Calculated properties

According to TASK, a V_S carrying 2 extra F atoms near the amorphous HfO2/single-layer MoS2 interface (1.5 Å into the monolayer MoS2 from interface 1) (remark: one site in one model; one charge is only metastable; includes a wider rearrangement of the stack; the same calculation in HSE06 missed its lab check) has a (+1/0) charge transition level above the VBM of monolayer MoS2 of -1.25 eV.
At the HSE06+D3(BJ) level, H at an interstitial site near the interface between the MoS2 monolayer and its amorphous Al2O3 overlayer (5.7 Å into the amorphous Al2O3 from interface 2, bonded to 1 O at charge +1, bonded to 2 Al at charge -1) (remark: one site in one model; one charge is only metastable; its depth differs with its charge; this method missed its lab check) shows a (+1/0) charge transition level above the VBM of monolayer MoS2 of 4.54 eV, a (+1/0) CTL below the CBM of monolayer MoS2 of -2.42 eV, a thermodynamic charge-state transition energy (+1/0) measured from the valence band top of amorphous Al2O3 of 5.41 eV, an energy from the +1/0 transition level up to the amorphous Al2O3 CBM of 0.03 eV, a (+1/-1) charge transition level above the VBM of monolayer MoS2 of 2.44 eV and a (+1/-1) CTL below the CBM of monolayer MoS2 of -0.32 eV.